Computed values

| formula | symmetry | theory | remark | result | observed |
|---|---|---|---|---|---|
| Re3Fe3Pt2 | Amm2 | WC | doubtful: it includes the strain energy of another functional's geometry | energy of formation -0.06 eV per atom | - |
| Mn2CoBGe | I4/mcm | DFT (PBE) | - | volume 11.2 Å³ per atom | - |
| 3C-Ag | - | EAM (force field) | - | bulk modulus 104 GPa | bulk modulus = 100 GPa (approximate value) |
| Ta2NbN3 | P3 | DFT (PBEsol) | - | lattice constant a 5.186 Å; lattice constant c 5.791 Å; density 12.23 g/cm³; mean distance to the nearest neighbour 2.077 Å | - |